r2SCAN ΔSCF on r2SCAN+rVV10 geometries run on pristine monoclinic HfO₂(-111), Se atom (in HSe; bonded to H, and to 2 Hf of the surface) of reacted H2Se (split into HSe (on Hf) and H (on O)), coverage 0.76 per nm² (remark: not checked against measurements; other products may be lower) finished: Se 3d5/2 XPS peak shift in binding energy, referenced to Se with 2 bonded H neighbours in H₂Se vapour = -2.97 eV, Se 3d5/2 BE shift, initial-state part (reference: Se bonded to 2 H in gas-phase H₂Se) = -0.63 eV, final-state contribution to the Se 3d5/2 core-level shift relative to Se bonded to 2 H in gas-phase H₂Se = -2.34 eV